Computed values

Within rVV10, monoclinic MoTiSnS5Se (Cm, #8) (remark: doubtful: the cell and its end members may not have kept one structure) is found to have an energy of mixing from SnTi2S5Se and SnMo2S5Se in the Cm structure of 49.58 meV/atom.